Calculated properties

Crystal  System  Functional  me* [m₀]
orthorhombic zinc silicon nitride  +6.75% shear strain between [010] and [001]  PBE  0.32